First-principles data

Substitutional bismuth on the sulfur site (Bi_S) (site 3 of 3) in CdZn3S3Te (space group Cm, monoclinic) (site fraction 1/12) was studied in r2SCAN+D3(BJ), where its substitution energy equals 2.96 eV.
Sn substituting for Ga in HfPtGa (space group P-62c) (1 in 12) was studied in HSE06 hybrid DFT, where its substitution energy equals 0.48 eV.
Substitutional beryllium on the silicon site (Be_Si) in silicon dioxide (space group P6322, hexagonal) (site fraction 1/12) was studied in DFT (PBEsol) (remark: doubtful: the cell's symmetry or starting geometry may have kept it from a lower structure), where its substitution energy equals 6.32 eV.
Within DFT (PBEsol), substitutional cobalt on the gallium site (Co_Ga) in wurtzite gallium(III) phosphide (site fraction 1/18) (remark: doubtful: it includes the strain energy of another functional's geometry) is found to have a substitution energy of 1.74 eV.
Within DFT (PBEsol), substitutional calcium on the palladium site (Ca_Pd) in PdCoO2 delafossite (site fraction 1/7) is found to have a substitution energy of -2.60 eV.
Within PET-OMat-S (machine-learned potential), substitutional nickel on the lithium site (Ni_Li) (site 2 of 2) in wurtz-kesterite Li2CoSnS4 (site fraction 1/8) is found to have a substitution energy of 2.14 eV.
Within r2SCAN+rVV10, substitutional vanadium on the palladium site (site 2 of 2) in D022 NbPd3 (site fraction 1/27) is found to have a substitution energy of 1.04 eV.
Substitutional gold on the zinc site (Au_Zn) (site 1 of 2) in MgZn2Te3 (space group P21, monoclinic) (site fraction 1/8) was studied in DFT-LDA (remark: doubtful: it includes the strain energy of another functional's geometry), where its substitution energy equals 1.79 eV.
Within r2SCAN meta-GGA, substitutional phosphorus on the selenium site (P_Se) in Ba3In2O5Se (space group P4/mmm, tetragonal) (site fraction 1/4) is found to have a substitution energy of 3.21 eV.
Within GAM, In substituting for Sn in SnGeSi10 (space group P3m1) (1 in 4) (remark: doubtful) is found to have a substitution energy of 0.58 eV.
Within DFT (PBEsol), Mg substituting for Ti (14-fold site) in Ti3Ru (space group P4/mmm) (1 in 24) is found to have a substitution energy of 0.75 eV.
Within DFT (PBEsol), substitutional cadmium on the gallium site (Cd_Ga) in Sr5Au2Ga (space group Fmmm, orthorhombic) (site fraction 1/4) is found to have a substitution energy of 0.03 eV.
Within HSE06 hybrid DFT, substitutional silver on the bismuth site (Ag_Bi) in Ni2In2Bi (space group P3m1, trigonal) (site fraction 1/6) (remark: doubtful: it includes the strain energy of another functional's geometry) is found to have a substitution energy of -0.64 eV.
Substitutional beryllium on the indium site (Be_In) (3-fold site) in In3Se4 (space group R-3m, rhombohedral) (site fraction 1/12) was studied in HSE06+D3(BJ) (remark: doubtful), where its substitution energy equals -0.06 eV.
Within MACE-MPA-0 (machine-learned potential), substitutional scandium on the gallium site (Sc_Ga) (2-fold site) in iron trigallide (space group P42/mnm, tetragonal) (site fraction 1/24) is found to have a substitution energy of -0.41 eV.
Within HSE06 hybrid DFT, substitutional sulfur on the selenium site (S_Se) (5-fold site) in SrLuCuSe3 (space group Cmcm, orthorhombic) (site fraction 1/18) is found to have a substitution energy of -0.20 eV.
Within HSE06 hybrid DFT, substitutional selenium on the sulfur site (Se_S) (site 2 of 5) in In2SnS5 (space group P1, triclinic) (site fraction 1/20) is found to have a substitution energy of 0.01 eV.
Bi substituting for Mo (3-fold site) in MoReS3Te (space group Pm) (1 in 4) was studied in SOGGA (remark: doubtful: it includes the strain energy of another functional's geometry), where its substitution energy equals 3.89 eV.
Substitutional gold on the lead site (Au_Pb) in galena (lead sulphide) (space group Fm-3m, cubic) (site fraction 1/16) was studied in rMS-RPBEl (remark: doubtful: it includes the strain energy of another functional's geometry), where its substitution energy equals 1.71 eV.
Within r2SCAN+D3(BJ), As substituting for O (site 2 of 3) in Ruddlesden–Popper Sr3V2O7 (space group I4/mmm) (1 in 28) (remark: doubtful: the cells may be in different spin or electronic states, so their differences needn't come from the stated change) is found to have a substitution energy of 5.79 eV.
Within rev-vdW-DF2, substitutional arsenic on the silver site (As_Ag) in silver aluminium telluride (space group I-42d, tetragonal) (site fraction 1/8) (remark: doubtful: it includes the strain energy of another functional's geometry) is found to have a substitution energy of 1.75 eV.
Within PET-OMAD-S (machine-learned potential), substitutional phosphorus on the selenium site (P_Se) in InSbSe2 (space group R-3m, rhombohedral) (site fraction 1/14) is found to have a substitution energy of 0.51 eV.
Br substituting for O in alpha-AgGaO2 (space group R-3m) (1 in 14) was studied in DFT-LDA (remark: doubtful: it includes the strain energy of another functional's geometry), where its substitution energy equals 4.37 eV.
Within MS-PBEl, substitutional platinum on the cobalt site (Pt_Co) (site 1 of 3) in La2Co5B4 (space group Fmmm, orthorhombic) (site fraction 1/15) (remark: doubtful: it includes the strain energy of another functional's geometry) is found to have a substitution energy of -0.76 eV.
Within SG4, Sn substituting for In in Cu3In (space group P63/mmc) (1 in 6) is found to have a substitution energy of -0.20 eV.
Tl substituting for Cd (site 1 of 4) in Cd4Zn3Te7 (space group R3m) (1 in 12) was studied in r2SCAN meta-GGA, where its substitution energy equals 1.36 eV.
Within DFT (PBEsol), substitutional bromine on the boron site (Br_B) in Nb3B2 (space group P4/mbm, tetragonal) (site fraction 1/12) is found to have a substitution energy of 3.88 eV.
Substitutional gold on the silver site (Au_Ag) in Ag2HgSnS2Te2 (space group Fmm2, orthorhombic) (site fraction 1/8) was studied in r2SCAN meta-GGA, where its substitution energy equals 0.29 eV.
Within PET-OMat-S (machine-learned potential), Zr substituting for V in A15 V3As (space group Pm-3n) (1 in 24) is found to have a substitution energy of 1.01 eV.
Substitutional scandium on the gallium site (Sc_Ga) in gallium(II) sulfide (space group R-3m, rhombohedral) (site fraction 1/14) was studied in DFT-LDA (remark: doubtful: it includes the strain energy of another functional's geometry), where its substitution energy equals -1.22 eV.
Within DFT-LDA, substitutional antimony on the tantalum site (Sb_Ta) in TaMoS4 (space group R3m, rhombohedral) (site fraction 1/4) (remark: doubtful: it includes the strain energy of another functional's geometry) is found to have a substitution energy of 5.26 eV.
Within r2SCAN meta-GGA, substitutional indium on the gold site (In_Au) in AuCu2Zn (space group I4/mmm, tetragonal) (site fraction 1/8) (remark: doubtful) is found to have a substitution energy of 0.65 eV.